| compound | symmetry | case | theory | remark | result |
|---|---|---|---|---|---|
| P-Cu₂MoS₄ | - | sulfur-site vacancy | r²SCAN+rVV10 with HSE06 band edges | - | luminescence band width at 300 K for capture of an electron by the defect with charge +1 0.28 eV |
| monoclinic GeSe₃Si | C2/m, No. 12 | fluorine atom occupying a selenium lattice site, 4i position, fractional coordinates 0.31, 0, 0.12 | r²SCAN+rVV10 with HSE06 band edges | - | number of singly occupied orbitals in the +1 charge state 0.00; number of singly occupied orbitals in the 0 charge state 1; number of singly occupied orbitals in the -1 charge state 0.00 |
| tetragonal Pt₄Rh | I4/m, No. 87 | (1 0 1) surface plane, terminated by Pt over Pt, Pt and Pt | r2SCAN meta-GGA | - | work function Φ 5.33 eV |
| NaPrO2 | I41/amd | F on O's site, in the growth that favours it most | r²SCAN with HSE06 band edges | further charges may be stable | defect formation energy at mid-gap -0.44 eV |